Calculated properties

Lu3Au3Sb4 in #220 / DFT-r2SCAN / average on-site force constant of Lu 74 N/m / average on-site force constant of Au 119 N/m / average on-site force constant of Sb 119 N/m